r²SCAN predicts that wurtzite AlN containing 33.3 at.% scandium relative to total cations (single-domain, fully relaxed Al₃₂Sc₁₆N₄₈ supercell, one special quasi-random structure) has a piezoelectric strain coefficient d33 of 20.5 pm/V, a piezoelectric strain coefficient d31 of -7.4 pm/V, a piezoelectric strain coefficient d15 of -2.2 pm/V and an effective d33,f of a film clamped by its substrate, along c of 11.32 pm/V.
r²SCAN+rVV10 predicts that wurtzite ZnO containing 8.33 at.% beryllium relative to total cations ((0001)-oriented film at -1% biaxial strain, single Zn₄₄Be₄O₄₈ special quasirandom structure, monodomain) (remark: this method missed its lab check) has an out-of-plane d33,f of a substrate-clamped film of 4.54 pm/V.
r²SCAN gives an O atom (bonded to 1 Ga and 2 Zn; to 1 Ga and 3 Zn without the defect; 2.96 Å from the defect) at an O vacancy (charge +2; the missing O was bonded to 2 In, 1 Ga and 1 Zn; nearest metals Zn at 2.5 Å, In at 2.5 Å, Ga at 2.7 Å, In at 2.8 Å and Zn at 3.1 Å) in glassy InGaZnO₄ (remark: not checked against measurements; a learned potential made the glass; without the cell's charged background, about 0.2 eV higher per unit of positive charge; with the core hole its sign may differ) an initial-state chemical shift of the O 1s binding energy from its mean in the defect-free film of -0.04 eV and an initial-state O 1s core-level shift (CLS) from the same atom's binding energy in the pristine structure of -0.49 eV.
r²SCAN on HSE06 geometries predicts that B on Si's site next to Ge on Si's site in alpha-quartz SiO2 in P3221 (charge +1, spin 1, about C1 symmetry, nucleus: B with 4 O at 1.41 to 1.46 Å, part of the defect, 1.46 Å from the atom with the most spin) (remark: HSE06, which gave the structure, may spread the hole too far; in a test radical the isotropic part was over 25% off the all-electron value) has a ¹¹B isotropic HFCC of -18.2 MHz and an A_dip(¹¹B) (A∥ = A_iso + 2A_dip) of 1.06 MHz.
a collision-limit estimate on ωB97M(2)//PBE0-D3(BJ) predicts that the gas-phase reaction CoCp(CO)(NCMe) → CoCp(NCMe) + CO (NCMe: acetonitrile) (remark: not checked against measurements; far from the other functionals; a ground state's spin is unsure) has a log10 of the upper-bound first-order rate constant (s⁻¹) in the high-pressure limit at 200 °C of -9.7, a log10 of the upper-bound first-order rate constant (s⁻¹) in the high-pressure limit at 300 °C of -4.8 and a log10 of the upper-bound first-order rate constant (s⁻¹) in the high-pressure limit at 400 °C of -1.4.
LDA gives polar orthorhombic (Pca21) Hf0.5Zr0.5O2 with Ti on 12.5% of the cation sites (stress-free, one quasi-random Hf14Zr14Ti4O64 cell, single domain, axis 1 the long one and 3 along the polarization as counted from fluorite) (remark: not checked against measurements; functionals disagree widely) a piezoelectric tensor element e33 of -1.85 C/m².
CCSD(T)//PBE0-D3(BJ) predicts that the gas-phase reaction Al(EtCp)(CH3)2 → Al(cyclo[C(CH2)CHCHCHCH])(CH3)2 + CH3 (remark: not checked against measurements) has a reaction enthalpy at 298 K of 312.8 kJ mol⁻¹.
PBE0-D3(BJ)//ωB97X-D3(BJ) gives the gas-phase dissociative electron attachment e⁻ + MoCl4(PMe3) → MoCl3(PMe3) + Cl⁻ (remark: not checked against measurements; a ground state's spin is unsure) an Eth (thermochemical, 0 K) of -0.13 eV.
rev-vdW-DF2 predicts that cleavage of hydrogen from surface-bound COOH, with CO₂ and H both staying adsorbed, on tetragonal MoSi₂(112) terminated by silicon (remark: this method missed its lab check) has a transition-state energy relative to the adsorbed reactant of 0.18 eV.
r²SCAN+rVV10 with HSE06 band edges gives a sodium-for-antimony substitution (Na_Sb) in orthorhombic antimony selenide (Wyckoff position 4c, coordinated by 6 Se at an average distance of 2.95 Å, most favourable growth conditions, Δμ_Na = -2.28 eV and Δμ_Sb = -0.71 eV relative to the elemental phases) (remark: not checked against measurements) a formation energy at the VBM for charge state 0 of 0.81 eV, a formation energy at the VBM for charge state -1 of 1.52 eV, a formation energy at the VBM for charge state -2 of 1.57 eV and a defect formation enthalpy with the Fermi energy at midgap of 0.16 eV.
RPBE-D3//r²SCAN+rVV10 predicts that pyridine adsorbed on bare β-Ga2O3(010) (associative (non-dissociative) adsorption at 0.73 nm⁻²) (remark: the surface is metastable, as it has a lower form) has an E_ads (negative for stable adsorption) of -1.72 eV.
ωB97M-V//PBE0-D3(BJ) gives the gas-phase reaction BMe2(hmds) → BMe2 + hmds (hmds: bis(trimethylsilyl)amido) (remark: not checked against measurements) a DH_298 (bond dissociation enthalpy) of 542.1 kJ mol⁻¹, a Gibbs free energy of reaction at 298 K and 1 bar of 472 kJ mol⁻¹, a Gibbs free energy of reaction at 500 K and 1 bar of 425 kJ mol⁻¹ and a Gibbs free energy of reaction at 700 K and 1 bar of 379 kJ mol⁻¹.
r²SCAN+rVV10 predicts that an isolated Pb adatom on free-standing graphene containing a Stone-Wales defect (as adsorbed) has a q_Bader(Pb) of 0.72 e, a Hirshfeld moment on Pb of 0.00 Bohr magnetons, a N↑ − N↓ of 0 Bohr magnetons and a shortest Pb–C distance d_min of 2.39 Å.
r²SCAN-D4//ωB97X-D3(BJ) predicts that gaseous CF3OCH3 (name: methyl trifluoromethyl ether) (remark: not checked against measurements) has an adiabatic EA with the anion optimized to a complex of weakly interacting fragments of 0.72 eV and a VDE of the anion (dissociated into weakly bound fragments) of 4.74 eV.
scalar-relativistic CCSD(T) predicts that the gallium–arsenic neutral-atom pair in isolation (b = 0 trajectory on the lowest electronic state found, as a function of relative translational energy) (remark: not checked against measurements) has a turning-point distance for a collision energy of 1 eV of 1.786 Å, a turning-point distance for a collision energy of 3 eV of 1.677 Å, a turning-point distance for a collision energy of 10 eV of 1.486 Å, a turning-point distance for a collision energy of 30 eV of 1.262 Å, a turning-point distance for a collision energy of 100 eV of 1.005 Å and a turning-point distance for a collision energy of 300 eV of 0.799 Å.
GGA-PBEsol gives wurtzite GaN containing 16.7 at.% lanthanum relative to total cations ((0001) film, +2% biaxial strain, one Ga₄₀La₈N₄₈ SQS, lowest-barrier unconstrained switching path found, 48 f.u.) (remark: not checked against measurements) a ferroelectric switching barrier of 60.4 meV per formula unit.
r²SCAN-D4//ωB97X-D3(BJ) predicts that the dissociative (e,2e) ionization of gas-phase Co(NO) to NO⁺ and neutral Co (remark: not checked against measurements; the double hybrid and the other functionals disagree; a ground state's spin is unsure; lacks the spin-orbit correction) has an Eth (thermochemical, 0 K) of 11.38 eV.
CCSD(T)//ωB97X-D3(BJ) gives the gas-phase dissociative electron attachment e⁻ + Si(tBu)Cl2 → SiCl2 + tBu⁻ (remark: not checked against measurements) an Eth (thermochemical, 0 K) of 1.74 eV.
transition-state theory on HSE06-D3(BJ)//r²SCAN+rVV10 gives the reaction N-H* + MoO2Cl2 → N-MoO2Cl* + HCl at a full inhibitor layer of 1,2,4-triazole (bound by triazole + NH2* → C2H2N3* + NH3; 3.4 per nm²) on amorphous Si3N4 with 4.3 NH2 and 4.3 NH per nm² (1.16 nm² cell, gas at 10 Pa) (remark: not checked against measurements; its edge-sharing tetrahedra may be unusually reactive; one patch of a glass that a learned potential made; other bonds change too; the slab has a lower form; with estimated vibrations) a base-10 logarithm of the per-site net rate in s⁻¹ at 250 °C, assuming no competing reactions of -4.3, a base-10 logarithm of the per-site net rate in s⁻¹ at 400 °C, assuming no competing reactions of -3.5 and a base-10 logarithm of the per-site net rate in s⁻¹ at 550 °C, assuming no competing reactions of -2.9.
DD-RSH-CAM predicts that ruthenium in an interstitial position (Ruᵢ) in hafnium silicate in I4₁/amd has a dNN(Ru–O) at q = -2 of 2.04 Å and a dNN(Ru–O) at q = -4 of 2.12 Å.
a collision-limit estimate on PBE0-D3(BJ) gives the gas-phase reaction YCl3(OMe2) → YCl3 + Me2O (remark: not checked against measurements) a log10 of the upper-bound first-order rate constant (s⁻¹) in the high-pressure limit at 200 °C of 2.8, a log10 of the upper-bound first-order rate constant (s⁻¹) in the high-pressure limit at 300 °C of 5.3 and a log10 of the upper-bound first-order rate constant (s⁻¹) in the high-pressure limit at 400 °C of 7.1.
ωB97M-V//ωB97X-D3(BJ) predicts that gaseous Zn(CF3) (name: (trifluoromethyl)zinc) (remark: not checked against measurements) has a vertical ionization energy of 8.49 eV, an adiabatic ionization energy of 8.20 eV, a vertical electron affinity (VEA) of 1.53 eV, an adiabatic electron affinity Eea of 1.79 eV and a vertical detachment energy (VDE) of the anion of 2.14 eV.
PBE0-D3(BJ)//ωB97X-D3(BJ) gives the gas-phase dissociative ionization e⁻ + SnMe3(NHMe) → SnMe2(NHMe)⁺ + CH3 + 2 e⁻ (remark: not checked against measurements) an Eth (thermochemical, 0 K) of 8.78 eV.
ωB97M-V//ωB97X-D3(BJ) predicts that the gas-phase dissociative ionization e⁻ + Nb(NtBu)(NEt2)3 → Nb(NtBu)(NEt2)2 + NEt2⁺ (rearranged) + 2 e⁻ (remark: not checked against measurements) has an Eth (thermochemical, 0 K) of 8.65 eV.